A B dopant on a Ge site (B_Ge) (site 1 of 2) in GeS2 (space group #43) (1-in-12 replacement) was studied in PBEsol, where its net magnetic moment of the simulation cell (spin only) equals 1 Bohr magnetons and its largest local spin magnetic moment μ_spin equals 0.155 Bohr magnetons.
A Cr dopant on a Sn site (Cr_Sn) in orthorhombic SrSnO3 (space group #62) (1-in-8 replacement) was studied in PBEsol, where its net magnetic moment of the simulation cell (spin only) equals 2 Bohr magnetons and its largest local spin magnetic moment μ_spin equals 1.715 Bohr magnetons.
A neutral missing Mn atom (v_Mn) in Hf5MnSb2 (space group #15) (32-atom simulation cell) was studied in r2SCAN (remark: doubtful), where its net magnetic moment of the simulation cell (spin only) equals 3.83 Bohr magnetons.
An In dopant on a Mg site (In_Mg) in MgZrCo4 (space group #216) (1-in-4 replacement) was studied in r2SCAN (remark: doubtful), where its net magnetic moment of the simulation cell (spin only) equals 21.81 Bohr magnetons.
Within HSE06, a neutral missing Sr atom (v_Sr) in Sr2FeAlO6 (space group #123) (40-atom simulation cell) (remark: doubtful) is found to have a net magnetic moment of the simulation cell (spin only) of 17.95 Bohr magnetons.
A Sb dopant on a Si site (Sb_Si) in ilmenite-type ZnSiO3 (1-in-8 replacement) was studied in vdW-DF-C09, where its net magnetic moment of the simulation cell (spin only) equals 0.926 Bohr magnetons and its largest local spin magnetic moment μ_spin equals 0.251 Bohr magnetons.
Within PBEsol, a Hg dopant on a Ga site (Hg_Ga) (site 1 of 2) in SrGa4O7 (space group #15) (1-in-8 replacement) is found to have a net magnetic moment of the simulation cell (spin only) of 1 Bohr magnetons and a largest local spin magnetic moment μ_spin of 0.189 Bohr magnetons.
A neutral missing Ta atom (v_Ta) in KLi6TaO6 (space group #166) (56-atom simulation cell) was studied in r2SCAN, where its net magnetic moment of the simulation cell (spin only) equals 5 Bohr magnetons and its largest local spin magnetic moment μ_spin equals 0.687 Bohr magnetons.